Crystal	Symmetry	System	Method	Remark	Isotropic hyperfine constant a(²⁹Si) [MHz]	²⁹Si anisotropic hyperfine parameter b (with A∥ = a + 2b) [MHz]
4H-SiC	-	rhodium at the silicon position, 4H polytype, charge -1, spin 1, on the hexagonal site of Si, about Cs symmetry, nucleus: Si with 4 C at 1.85 to 1.89 Å, 3.08 Å from the atom with the most spin, mean of 2 alike	r2SCAN on HSE06 geometries	the ground state is unsure; the isotropic part lacks core polarization	-9.10	-0.46
diamond cubic Si	Fd-3m	Bi on Si's site next to C on Si's site, charge 0, spin 1/2, about C3v symmetry, nucleus: Si with 4 Si at 2.35 to 2.36 Å, 9.35 Å from the atom with the most spin, mean of 3 alike	HSE06	rough, as it's sensitive to the k-mesh; the isotropic part lacks core polarization	-11.2	-0.13